Calculated properties

r2SCAN+U run on Fe2HF7 (I41md) finished: largest atomic magnetic moment = 4.08 μB, magnetization = 0.00 T, FM stabilisation energy against the most favourable competing order = -88 meV per magnetic atom
GGA-PBE run on MnMoO4 (Cmcm, no. 63) finished: largest atomic magnetic moment = 3.93 μB, magnetization = 0.00 T, FM stabilisation energy against the most favourable competing order = -39.9 meV per magnetic atom
r2SCAN+rVV10 run on AgFeCl5 (P-1) finished: largest atomic magnetic moment = 3.71 μB, magnetization = 0.00 T, FM stabilisation energy against the most favourable competing order = -13 meV per magnetic atom
r²SCAN run on C2CoCuO6 (P-1, no. 2) finished: largest atomic magnetic moment = 2.53 μB, magnetization = 0.25 T
r2SCANh run on Na2FeO4 (Cmcm) finished: largest atomic magnetic moment = 1.35 μB, magnetization = 0.00 T, FM stabilisation energy against the most favourable competing order = -4 meV per magnetic atom
r²SCAN run on Ba2Cu4La2O9 (P4mm, no. 99) finished: largest atomic magnetic moment = 0.69 μB, magnetization = 0.00 T, unsigned degree of spin polarisation at EF = 0.0 %, FM stabilisation energy against the most favourable competing order = -71 meV per magnetic atom
r²SCAN run on Fe2Ga3In3S12 (P63, no. 173) finished: largest atomic magnetic moment = 3.31 μB, magnetization = 0.00 T, unsigned degree of spin polarisation at EF = 0.0 %
r2SCAN+rVV10 run on orthorhombic LaMnO3 finished: largest atomic magnetic moment = 3.38 μB, magnetization = 0.78 T, unsigned degree of spin polarisation at EF = 100 %, FM stabilisation energy against the most favourable competing order = 59 meV per magnetic atom; vs measured: ordered moment 3.7 μB (for Mn)